DFT results

Compound  Symmetry  Method  Result
YGeCl5  C2/c  r2SCAN+rVV10  mean Y Bader volume 14.1 Å³; mean Ge Bader volume 19.6 Å³; mean Cl Bader volume 32.2 Å³
YAcAs2O8  I-4  r2SCAN with spin–orbit coupling  valence-band spin splitting Δv 0.00 meV; spin-splitting energy ΔE (CB) 0.00 meV
VTiCrSe4  Cm  r2SCAN meta-GGA  bandgap pressure coefficient αP 6.6 meV/GPa; calculated change in band gap per unit volumetric strain -0.43 eV; calculated volume deformation potential of the minimum direct band gap 0.01 eV; slope of ln(magnetic moment) vs. ln(volume) 0.56; bulk modulus (K) 64.6 GPa
Ba2Ge  Pnma  r2SCAN shifted to the HSE06 gap  n∞ 4.11; high-frequency dielectric constant 16.9; refractive index at a wavelength of 589 nm 3.46; optical birefringence (λ → ∞) 0.105; Δn(589 nm) 0.229; direct-transition absorption onset at α = 1 × 10⁴ cm⁻¹ 0.39 eV